- CaMnO8P2 [C2/m]: r2SCAN+U and HSE06 electronic permittivity 3.61, refractive index 1.90, birefringence 0.130, reflectance below the gap 0.096, electronic polarisability 15.4 Å³ per formula unit, highest polar longitudinal frequency 1205 cm-1